Calculated properties

wurtzite Al0.67Sc0.33N with Mg on 2.08% of the cation sites and Ti on 2.08% of the cation sites (stress-free, one quasi-random Al30Sc16TiMgN48 cell, lowest unconstrained path found for polarization reversal in 48 formula units) was studied in PBEsol (remark: not checked against measurements), where its ferroelectric switching energy barrier equals 33.3 meV per formula unit.
Within r2SCAN + a Boltzmann size-effect model, LiAg2Ge in Fm-3m (monocrystalline with (001) top facet, current flow along [110], zero surface specularity) (remark: not checked against measurements; its bulk resistivity comes from a calculation that missed its lab check; the phonons aren't converged) is found to have a 295 K resistivity of a square nanowire, 5 nm × 5 nm cross-section of 36.8 micro-ohm cm, a 295 K resistivity of a square nanowire, 10 nm × 10 nm cross-section of 24.6 micro-ohm cm and a 295 K resistivity of a square nanowire, 20 nm × 20 nm cross-section of 18.6 micro-ohm cm.
the reaction Rh(acac)(CO)2(g) + 3/2 N2H4(g) → Rh(s) + 3 HCN(g) + 4 CO(g) + 5 H2(g) (acac: acetylacetonate) was studied in CCSD(T) with measured sublimation enthalpies, where its change in enthalpy on reaction, ΔH, at 298 K equals 4.58 eV.
Within scalar-relativistic PBE0, the germanium–rhodium neutral-atom pair in isolation (lowest-energy electronic solution found, vs. two non-interacting atoms) (remark: not checked against measurements) is found to have a potential energy of interaction with the atoms 0.7 Å apart of 652.5 eV, a potential energy of interaction with the atoms 0.8 Å apart of 397.2 eV, a potential energy of interaction with the atoms 0.9 Å apart of 248.6 eV, a potential energy of interaction with the atoms 1 Å apart of 156.9 eV, a potential energy of interaction with the atoms 1.1 Å apart of 97.94 eV and a potential energy of interaction with the atoms 1.2 Å apart of 59.50 eV.
A complex of a native O interstitial and Si on the Hf site (O(i)–Si(Hf)) in m-HfO2 (charge +1, spin 1/2, about C1 symmetry, nucleus: Hf with 7 O at 2.05 to 2.21 Å, 2.98 Å from the atom with the most spin) was studied in HSE06, where its spin-up minus spin-down electron count in the atom's Voronoi cell equals 0.002 electrons and its atomic p spin population ρ_p (PAW sphere) equals 0.001 electrons.
The reaction AsH3(g) → AsH2* + H* (dissociative adsorption; AsH2 goes to the Ge atom and H to the Sn atom) at neighbouring atoms of two dimers in one row (bare Ge and bare Sn) on clean Ge(001)-(2×1) surface (2.56 nm² supercell) was studied in transition-state theory on r2SCAN+rVV10 (remark: this method missed its lab check on barriers), where its log₁₀ of the rate of crossing the barrier from the gas, per free site, in s⁻¹, at p = 1 Torr and T = 300 °C equals 4.1, its log₁₀ of the rate of crossing the barrier from the gas, per free site, in s⁻¹, at p = 1 Torr and T = 400 °C equals 3.8 and its log₁₀ of the rate of crossing the barrier from the gas, per free site, in s⁻¹, at p = 1 Torr and T = 500 °C equals 3.6.
An In atom (neighbours O at 2.07, 2.12, 2.23 and 2.31 Å; H at 1.83 Å; nearest metal Zn at 3.17 Å; 1.83 Å from the defect) at an O vacancy holding one H (charge +1; as H on metal; the missing O was bonded to 3 In; nearest metals In at 2.1 Å, In at 2.1 Å, In at 2.6 Å, In at 3.3 Å and Zn at 3.5 Å) in amorphous InGaZnO_x (In/Ga/Zn molar ratio 2/1/2) was studied in LAK ΔSCF on r2SCAN geometries (remark: not checked against measurements; a learned potential made the glass; without the cell's charged background, about 0.2 eV higher per unit of positive charge), where its E_B(In 3d) − ⟨E_B(In 3d, defect-free film)⟩ equals 0.16 eV.
Within scalar-relativistic Hartree-Fock, the silicon–bromine neutral-atom pair in isolation (collision: head-on, energy: CM frame, electronic state: lowest found) (remark: not checked against measurements) is found to have a closest-approach distance at 1 eV of 1.744 Å, a closest-approach distance at 3 eV of 1.664 Å, a closest-approach distance at 10 eV of 1.501 Å, a closest-approach distance at 30 eV of 1.283 Å, a closest-approach distance at 100 eV of 0.986 Å and a closest-approach distance at 300 eV of 0.724 Å.
Within RPBE//rev-vdW-DF2, the reaction MoO2Cl2(g) + 4 BH3(g) → Mo(s) + 2 BH2Cl(g) + 2 BH2OH(g) + H2(g) (remark: this method missed its lab check, putting depositions too far uphill) is found to have a reaction energy without zero-point or thermal corrections of -3.63 eV, a Δ_rG at 200 °C, p_i = 1 bar for every gas of -3.38 eV, a Δ_rG at 300 °C, p_i = 1 bar for every gas of -3.37 eV and a Δ_rG at 400 °C, p_i = 1 bar for every gas of -3.36 eV.
Within HSE06 ΔSCF on r2SCAN+rVV10 geometries, a W atom (in F4HOW; bonded to 4 F and O, and to 2 O of the surface) of the adsorbed product of the step O-WF5* + H2O → O-WF4(OH)* + HF (earlier: WF6 binds at O-H and loses F as HF) on amorphous InGaZnO4 surface at a coverage of 6.9 OH per nm² (0.86 nm⁻² coverage) (remark: its lab check passed, but had no case like this; one small patch, and a learned potential made the glass; the surface is metastable, as it has a lower form; its calibration, in a metal, may not carry over; the product may have lower forms; less sure, as electrons probably drifted into a level that the hole pulls down; functionals disagree widely; less sure for a transition metal in a compound) is found to have a W 4f7/2 binding energy (referenced to the vacuum level of the adsorbate-free surface, calibrated to one measured line) of 42.59 eV.
the reaction cyclo[CH(SiCl)CHCHCHCH]* → cyclo[CH(Si)CHCHCHCH]* + Cl* on Si-terminated TiSi(210) (axes b < c < a) was studied in rev-vdW-DF2, where its transition-state Cl–Si bond length for the bond being broken equals 2.96 Å, its imaginary frequency of the transition state (magnitude, rigid slab) equals 62 cm^-1, its net Bader charge of the adsorbate at the transition state equals -0.72 e and its zero-point vibrational energy correction to the forward reaction barrier equals -0.02 eV.
Within ωB97M-V//r2SCAN+rVV10, the reaction BuSH → SBu* + H* (by S-H scission, opening one of the surface's Si-N bonds; BuSH = butanethiol) on amorphous Si3N4 with F and NH surface densities of 4.3 and 4.3 nm⁻², respectively (surface cell area 1.16 nm²) (remark: not checked against measurements; its edge-sharing tetrahedra may be unusually reactive; one patch of a glass that a learned potential made; the slab has a lower form) is found to have a ΔE_rxn (separated reactants → adsorbed products) of -0.62 eV.
Within transition-state theory on r2SCAN+rVV10, the reaction Si-C + H2O → Si-OH + H-C of one molecule with one Si-C bond in amorphous Si28B24N54C8H10 cell representing SiBCN with 8 at.% H (for a single 1.82 Å bond selected for its low transition-state energy, attacked Si coordinated by 3 N and 1 C, leaving C by 1 B and 2 Si at 106° and 133° to that bond) (remark: not checked against measurements; the glass is a bond-switching model; other bonds change too; the attacked bond doesn't fully break; no tunnelling or back reaction) is found to have a log10 of the pre-exponential factor in s⁻¹ at 25 °C, including the zero-point contribution of 14.2, a log10 of the pre-exponential factor in s⁻¹ at 400 °C, including the zero-point contribution of 13.0 and a log10 of the pre-exponential factor in s⁻¹ at 900 °C, including the zero-point contribution of 12.7.
an O vacancy in amorphous Ga-Zn oxide (Ga:Zn = 1:5) (150-atom sample no. 2) was studied in DD-PBE0 (remark: a learned potential made the glass; not checked against measurements; corrected for the glass's own relaxation), where its energy of the conduction band minimum relative to the (+2/0) transition level, between each charge state's most favourable site equals 0.61 eV.
Within PBEsol, Zn/Si co-substituted wurtzite Al0.75Sc0.25N with cation-site fractions of 8.33% Zn and 8.33% Si (zero stress, single Al28Sc12Si4Zn4N48 SQS, monodomain state) (remark: the same calculation in r2SCAN+rVV10 missed its lab check) is found to have a piezoelectric coefficient d33 of 16.2 pm/V, a piezoelectric coefficient d31 of -6.1 pm/V, a piezoelectric coefficient d15 of -3.4 pm/V and an effective d33,f of a film clamped by its substrate, along c of 9.65 pm/V.
Within ωB97M-V//ωB97X-D3(BJ), the gas-phase dissociation MoCl3(PMe3)⁺ → MoCl2(PMe3) + Cl⁺ (remark: not checked against measurements) is found to have a D(0 K) of 9.92 eV.
A free-standing [001] nanowire (d = 0.48 nm) of Ni2Si in Pnma (12-atom Ni8Si4 repeat unit) was studied in PBEsol on rescaled r2SCAN geometries (remark: functionals differ widely on its moments; its moments gain little, and may vanish with more k-points), where its largest atomic moment, m_max equals 0.00 Bohr magnetons.
Within r2SCAN ΔSCF on r2SCAN+rVV10 geometries, an N atom (bonded to 2 C and Si, and to Co of the surface; one of 2 alike) of intact adsorbed SiMe2(NMe2)2 on bare Co(0001) surface (1.19 nm⁻² coverage) (remark: its lab check passed, but had no case like this; the hole is probably overscreened in this small cell) is found to have a N 1s binding energy (referenced to the Fermi level, calibrated to one measured line) of 399.55 eV.
A Zn atom (with a share of the trapped electrons; neighbours O at 1.96, 2.01 and 2.21 Å; nearest metal Ga at 2.38 Å; 1.82 Å from the defect) at an O vacancy holding one H (charge -1; as H on metal; the missing O was bonded to 2 Ga and 2 Zn; nearest metals Ga at 1.3 Å, Zn at 1.8 Å, Zn at 2.1 Å, Zn at 3.2 Å and Zn at 3.4 Å) in amorphous Ga-Zn mixed oxide with a molar Ga-to-Zn ratio of 1:1 was studied in HSE06 on r2SCAN geometries (remark: such values missed their lab check; a learned potential made the glass; metals trap two of the electrons, and in HSE06 such forms are almost never as stable as charge +1), where its C_Q(⁶⁷Zn) equals 22.2 MHz and its asymmetry parameter η of the electric field gradient tensor equals 0.74.
Ge (Fd-3m) with Ga on 3.12% of the Ge sites (1.4×10²¹ cm⁻³) (periodic array of neutral dopants, at the undoped r2SCAN lattice, no spin-orbit coupling, conduction band edge taken at L) was studied in r2SCAN (remark: not checked against measurements), where its hole–dopant scattering potential (rms matrix element × cell volume) for states 0.78 Å⁻¹ apart and 0.40 eV from the band edge equals 72 eV Å³.
antipolar o-Hf0.5Zr0.5O2 (Pbca) with uncompensated V_O on 1.56% of O sites (Hf16Zr16O63 SQS supercell, one configuration, matched to the polar phase's (001) plane at -2% biaxial strain, own lowest-energy orientation) was studied in LDA (remark: not checked against measurements), where its energy relative to the polar orthorhombic Pca2_1 film equals -46.3 meV per formula unit.
La,F-codoped t-HfO2 (P42/nmc) with 12.5% La on the cation sublattice and 6.25% F on the anion sublattice (zero stress, one Hf28La4O60F4 special quasirandom structure (SQS)) was studied in r2SCAN+rVV10 (remark: the tetragonal cell is distorted, and is tetragonal only on average), where its V per cation equals 34.71 Å³.
Sb on the Sn site (Sb(Sn)) in tetragonal rutile SnO2 (defect charge of +1) was studied in PBEsol, where its d_Sb–O (6 nearest O) equals 2.01 Å and its Sb–O stretching force constant for the 6 nearest O neighbors equals 9.3 eV/Å².
A Ga atom (bonded to 4 O; 3.37 Å from the defect) at interstitial H (charge -1; as a hydroxyl; nearest metals Ga at 2.4 Å, Zn at 2.7 Å, Ga at 2.9 Å, In at 3.1 Å and In at 3.2 Å) in amorphous InGaZnO_x (In/Ga/Zn molar ratio 1/3/2) was studied in r2SCAN (remark: such values missed their lab check; a learned potential made the glass; metals trap two of the electrons, and in HSE06 such forms are almost never as stable as charge +1; includes a lasting rearrangement of the glass), where its ⁷¹Ga quadrupolar coupling constant C_Q equals 12.2 MHz and its asymmetry parameter η of the electric field gradient tensor equals 0.25.
Within LAK + Boltzmann transport with a constant mean free path, LaIr3 in R-3m (DFT-r2SCAN optimised crystal structure) (remark: not checked against measurements) is found to have a transverse orbital magnetoresistance Δρ/ρ at Bλ = 100 T nm (averaged over three axes) of 3.6 %, a transverse orbital magnetoresistance Δρ/ρ at Bλ = 1000 T nm (averaged over three axes) of 80 %, an ordinary (orbital) longitudinal magnetoresistance averaged over three axes at a field–mean-free-path product of 100 T nm of 1.8 % and an ordinary (orbital) longitudinal magnetoresistance averaged over three axes at a field–mean-free-path product of 1000 T nm of 30 %.
Within DLPNO-CCSD(T)/CBS//B3LYP-D4 plus ωB97M-V/SMD solvation with no outer waters, the reaction [GeF2(OH)4]²⁻ + HF ⇌ [GeF3(OH)3]²⁻ + H2O in aqueous solution (remark: not checked against measurements, and ωB97M-V/SMD's mean absolute error on binding constants is 8.1 log units) is found to have a decimal logarithm of the equilibrium constant K at 25 °C of 10.2.
Within r2SCAN+rVV10, the reaction Si-H + HF → Si-F + H2 of one molecule with one Si-H bond in hydrogenated a-SiCN containing 39 atom % H (Si36N22C28H54 supercell) (at one 1.5 Å bond picked for a low transition state, with the attacked Si bonded to 1 H, 2 N and 1 C, and the leaving H to 1 Si, with the molecule beside it, before it reacts) (remark: the glass is a bond-switching model) is found to have a leaving-group distance d(Si–H_lg) at the attacked Si of 1.53 Å, a r(Si_attacked–F_molecule) of 3.34 Å, a distance of the transferred hydrogen atom from the molecule's fluorine atom of 0.98 Å and a separation between the leaving and transferred hydrogen atoms of 1.30 Å.
Within r2SCAN, an In atom (with a share of the trapped electrons; neighbours O at 2.11, 2.11 and 2.23 Å; nearest metal In at 2.80 Å; 2.76 Å from the defect) at interstitial H (charge -1; as a hydroxyl; nearest metals In at 2.6 Å, In at 2.7 Å, In at 2.8 Å, In at 2.8 Å and Zn at 3.1 Å) in amorphous InGaZnO_x (In/Ga/Zn molar ratio 4/2/3) (remark: not checked against measurements; a learned potential made the glass; it may ionize in a larger cell; metals trap two of the electrons, and in HSE06 such forms are almost never as stable as charge +1; includes a lasting rearrangement of the glass; without the cell's charged background, about 0.2 eV higher per unit of positive charge; with the core hole its sign may differ) is found to have an initial-state contribution to the In 1s binding energy shift from the average over In atoms in the defect-free film of 0.33 eV and a change in the atom's initial-state In 1s binding energy on introducing the defect of -0.07 eV.
Within PBEsol, the 8-formula-unit CaTiO3 perovskite supercell with 4 Hf substituted for Ti (space group P1, single quasi-random configuration, relaxed stress-free cell, referred to pseudocubic axes a ≤ b ≤ c) (remark: not checked against measurements; includes local shifts around the defects) is found to have an avg. Ti polar shift ∥ a of 0.063 Å, a site-averaged Ti polar displacement δ_b of 0.045 Å and an average polar displacement of Ti along c of 0.062 Å.
Sc on the Zn site (Sc(Zn)) in ZnO (q = +1, n_def = 1 × 10²⁰ cm⁻³, no scattering by free carriers) was studied in HSE06 (partly with r2SCAN force constants) + T-matrix and Boltzmann transport (remark: the same calculation in r2SCAN missed its lab check on dopants that give free carriers; the defect's scattering is probably a little low), where its phonon thermal conductivity normal to the c-axis at 300 K equals 48.0 W/mK and its phonon thermal conductivity parallel to the c-axis at T = 300 K equals 46.2 W/mK.
the Ruddlesden–Popper (RP) compound Sr5Ti4O13 ((001) film at +3% biaxial strain, space group Cmc21, the ideal Ruddlesden-Popper cell's axes a ≤ b) was studied in PBEsol on r2SCAN+rVV10 geometries (remark: not checked against measurements), where its mean Born dynamical charge of oxygen in the a direction equals -2.79 e, its average Born dynamical charge of O along b equals -2.79 e and its mean cc component of the Born effective charge tensor of O equals -2.94 e.
Within r2SCAN+rVV10, a surface O atom (bonded to 2 Si, and to Al of the adsorbate; 1.9 Å below the adsorbate-free surface's top heavy atom) beside reacted AlMe3 (split into C2H6Al (on O) and CH3 (on Si)) on dried amorphous SiO2, with strained, exposed Si and 1.4 free OH per nm² (coverage 0.69 per nm²) (remark: one small patch, and a learned potential made the glass; the surface is metastable, as it has a lower form; other products may be lower) is found to have a length of the shortest oxygen–silicon bond of 1.71 Å, a maximum bond distance r_max(O–Si) of 1.72 Å and an O–Al(ads) bond length of 2.11 Å.